{"compound": "PdPt4Ni3", "space_group": "I4/mmm", "method": "GGA-PBEsol", "transverse sound velocity vt of the polycrystalline aggregate [km/s]": 2.398, "elastic-constant Debye temperature TD [K]": 337.4}
{"compound": "Ga5N2P2As", "space_group": "Imm2", "method": "GGA-PBEsol", "transverse sound velocity vt of the polycrystalline aggregate [km/s]": 3.413, "elastic-constant Debye temperature TD [K]": 443.4}
{"compound": "Co2O5Y2", "space_group": "P42/m, No. 84", "method": "GGA-PBEsol", "transverse sound velocity vt of the polycrystalline aggregate [km/s]": 3.254, "elastic-constant Debye temperature TD [K]": 485.5}
{"compound": "Co4Ge3Nb", "space_group": "I4/mmm, No. 139", "method": "GGA-PBEsol", "transverse sound velocity vt of the polycrystalline aggregate [km/s]": 2.268, "elastic-constant Debye temperature TD [K]": 331.3}
{"compound": "Rh2CoAl3", "space_group": "P4/mmm", "method": "r²SCAN", "transverse sound velocity vt of the polycrystalline aggregate [km/s]": 4.008, "elastic-constant Debye temperature TD [K]": 569.1}
{"compound": "HfPbRb2Se4", "space_group": "P1, No. 1", "method": "PET-MAD-S 1.6 (machine-learned potential)", "transverse sound velocity vt of the polycrystalline aggregate [km/s]": 1.906, "elastic-constant Debye temperature TD [K]": 202.0}
{"compound": "Al2Fe2Ir2MnTi", "space_group": "I-4, No. 82", "method": "PET-OMat-S (machine-learned potential)", "transverse sound velocity vt of the polycrystalline aggregate [km/s]": 3.087, "elastic-constant Debye temperature TD [K]": 434.4}
{"compound": "CdFeRh4Al2", "space_group": "P4/mmm", "method": "r²SCAN", "transverse sound velocity vt of the polycrystalline aggregate [km/s]": 3.192, "elastic-constant Debye temperature TD [K]": 439.8}